Computed values

CH3CH + O → CH2CH + OH reaction with all species adsorbed on Ru(0001); harmonic transition-state theory on rev-vdW-DF2 (remark: this method missed its lab check on barriers); log10 of the forward rate constant in s⁻¹ at 200 °C, per site at unit coverages -0.7; log10 of the forward rate constant in s⁻¹ at 300 °C, per site at unit coverages 1.6; log10 of the forward rate constant in s⁻¹ at 400 °C, per site at unit coverages 3.2; 300 °C reverse rate constant per site at unit coverages, log10(k/s⁻¹) 5.2
O-transfer step from adsorbed CH2CO to the Mo(111) surface, CH2CO* → CH2C* + O*; harmonic transition-state theory on RPBE//rev-vdW-DF2; log10(kf/s⁻¹) at 200 °C 5.4; log10(kf/s⁻¹) at 300 °C 6.8; log10(kf/s⁻¹) at 400 °C 7.7; 300 °C reverse rate constant per site at unit coverages, log10(k/s⁻¹) -0.3; base-10 logarithm of the reactive sticking coefficient at 300 °C 0.0
H-transfer step from adsorbed NH3 to the Rh(211) surface, NH3* → NH2* + H*; harmonic transition-state theory on RPBE//rev-vdW-DF2; log10(kf/s⁻¹) at 200 °C 3.1; log10(kf/s⁻¹) at 300 °C 4.6; log10(kf/s⁻¹) at 400 °C 5.7; 300 °C reverse rate constant per site at unit coverages, log10(k/s⁻¹) 2.5; base-10 logarithm of the reactive sticking coefficient at 300 °C -4.7